Simulation summary

Crystal	Space group	Case	Theory	Remark	Result
ZrIrCo4	F-43m	-	DFT (LDA)	-	density of states within about 0.4 eV of the Fermi energy 1.361 states/eV per atom; spin polarization P close to the Fermi level -51.24 %; highest spin magnetic moment among all atomic sites 1.371 μ_B
Ca5ZnIn4	P4/mmm	(110)-oriented surface, 5.3 Å slab	hybrid DFT (HSE06)	doubtful: it includes the strain energy of another functional's geometry	γ_surf 0.64 J m-2
NpTe	Fm-3m	-	PET-OMat-S (machine-learned potential)	-	atomic volume 30.2 A^3/atom
Pb3SnSe4	P4/mmm	-	DFT (LDA)	doubtful: it includes the strain energy of another functional's geometry	E_f -0.47 eV per atom
La2AgCu	Pmn21	(100) surface, 4.7 Å film	hybrid DFT (HSE06)	-	density of states within about 0.2 eV of the Fermi energy 0.852 states/eV per atom
NpAl3	Pm-3m	La-for-Np substitution, substituted fraction x = 1/8	DFT (r2SCAN)	doubtful: the moment doesn't fit the electron count, so bands are partly filled on this k-mesh	total spin magnetic moment of the cell 3.459 μ_B; highest spin magnetic moment among all atomic sites 3.511 μ_B
MnRhAs	P6_3mc	-	hybrid DFT (HSE06)	-	calculated band gap 0.00 eV
tetragonal BaWO4	-	Na-for-W substitution, substituted fraction x = 1/8	DFT-PBEsol	-	calculated maximum gap around the Fermi energy 2.638 eV; calculated HOMO-LUMO gap 0.000 eV
Sc5MoN6	C2/m	(010)-oriented surface, 9.3 Å slab	HSE12s	-	calculated band gap 0.00 eV
Hf4NiSn	P4/mcc	Ge-for-Sn substitution, substituted fraction x = 1/4	DFT (r2SCAN)	-	density of states within about 0.4 eV of the Fermi energy 0.945 states/eV per atom
Hf6VAs2	P-62m	-	DFT-PBEsol	-	C33 173.2 GPa; C44 94.67 GPa; Hill-averaged Poisson ratio 0.300; longitudinal wave velocity of the polycrystalline aggregate 4.183 km s⁻¹; transverse sound velocity v_t of the polycrystalline aggregate 2.238 km s⁻¹; elastic Debye temperature θ_D 280.3 K
MoCuRu3Ni3	Pmm2	-	DFT (r2SCAN)	-	transverse sound velocity v_t of the polycrystalline aggregate 2.910 km s⁻¹; elastic Debye temperature θ_D 418.4 K